DFT results

## K₂IrF₆ (space group P-3m1), neutral H interstitial (Hᵢ), 27 atoms per supercell
GAM results
net spin magnetization integrated over the cell: 2 Bohr magnetons
max. atomic spin moment ms: 0.614 Bohr magnetons

## Y₂IrRh (space group P4/mmm), Fe substituting for Rh (Fe_Rh), substituted fraction x = 1/8
HSE06 hybrid DFT results
density of states N(E) averaged over approximately EF ± 0.4 eV: 0.306 states/eV per atom
spin polarisation of the electronic states near the Fermi level: 15.80 %
net spin magnetization integrated over the cell: 4.121 Bohr magnetons
max. atomic spin moment ms: 3.376 Bohr magnetons

## SC16 GaAs (space group Pa-3), P substituting for As (P_As), substituted fraction x = 1/16
r2SCAN50 results
theoretical largest energy gap near the Fermi level: 1.911 eV
theoretical E_gap (HOMO-LUMO): 1.911 eV
measured: undoped GaAs (sphalerite, F-43m): band gap 1.42 eV (298 K)

## pyrite-type PbO₂ (space group Pa-3), (110) surface, 5.7 Å slab
DFT-LDA results
remark: doubtful: it includes the strain energy of another functional's geometry
E_surf: 1.27 J m⁻²

## PdSe₂O₅ (space group C2/c), Ag substituting for Pd (Ag_Pd), substituted fraction x = 1/4
HSE06 hybrid DFT results
theoretical E_gap (HOMO-LUMO): 1.828 eV
net spin magnetization integrated over the cell: 1 Bohr magnetons
max. atomic spin moment ms: 0.484 Bohr magnetons

## CoPt2 (space group P-62m), Au substituting for Pt (12-fold site), 1 in 18
r2SCAN meta-GGA results
density of states N(E) averaged over approximately EF ± 0.4 eV: 0.794 states/eV per atom
spin polarisation of the electronic states near the Fermi level: -60.70 %
net spin magnetization integrated over the cell: 25.78 Bohr magnetons
max. atomic spin moment ms: 2.312 Bohr magnetons

## ScAg₅ (space group P4/mmm), Cd substituting for Ag (Cd_Ag) (next to 10 Ag), substituted fraction x = 1/20
HSE06 hybrid DFT results
ΔE_sub: -0.36 eV

## SrNi₆P₂ (space group P4/mmm), neutral missing Ni atom (V_Ni) (14-fold site), 36 atoms per supercell
r2SCAN meta-GGA results
density of states N(E) averaged over approximately EF ± 0.4 eV: 0.886 states/eV per atom
spin polarisation of the electronic states near the Fermi level: -28.07 %
max. atomic spin moment ms: 0.807 Bohr magnetons

## YSc₂InC (space group P4/mmm)
r2SCAN+D3(BJ) results
atomic volume: 20.2 Å^3/atom

## Fe5Pt4Ni7 (space group Pmmm), Zn substituting for Ni (site 1 of 5), 7.14% Zn
r2SCAN meta-GGA results
density of states N(E) averaged over approximately EF ± 0.4 eV: 0.625 states/eV per atom
spin polarisation of the electronic states near the Fermi level: -60.64 %
net spin magnetization integrated over the cell: 44.81 Bohr magnetons
max. atomic spin moment ms: 3.358 Bohr magnetons

## aragonite CaCO₃, (001) surface, 11.9 Å slab
HISS results
ionization potential (IP): 6.95 eV

## Ag8Cu (space group R-3), (0001) surface, 20.8 Å film
HISS results
theoretical energy gap: 0.00 eV